Simulation summary

## Ba6Ge2O (P21/c), Cu_i
the study of a defect (r²SCAN, against HSE06's band edges) results
defect formation energy E_f (EF at midgap, most favorable chemical potentials): 0.90 eV
interstitial E_f at EF = Eg/2 (elemental chemical potential): 0.82 eV

## AlOF (Pnma), interstitial H
the study of a defect (r²SCAN, against HSE06's band edges) results
defect formation energy E_f (EF at midgap, most favorable chemical potentials): 1.36 eV

## Cu2HgSiTe2S2 (C2), interstitial Al
the study of a defect (r²SCAN, against HSE06's band edges) results
defect formation energy E_f (EF at midgap, most favorable chemical potentials): 3.10 eV
interstitial E_f at EF = Eg/2 (elemental chemical potential): 1.24 eV

## Sr2BeN2 (I4/mmm), Na_Sr
the study of a defect (r²SCAN, against HSE06's band edges) results
defect formation energy E_f (EF at midgap, most favorable chemical potentials): 1.56 eV